Computed values

According to r2SCAN, N on O's site in amorphous InGaZnO4 (Fermi level at the conduction band minimum, against ½N2 and ½O2) (remark: a learned potential made the glass; not checked against measurements, and a related check on crystals missed; a single hole may be bound too weakly) has a σ(E_f) over sites, q = 0 of 0.21 eV.